{"compound": "Ca5Sn2Te8", "space_group": "Immm", "system": "(110) surface", "method": "r2SCAN", "surface energy σ [J m-2]": 0.29}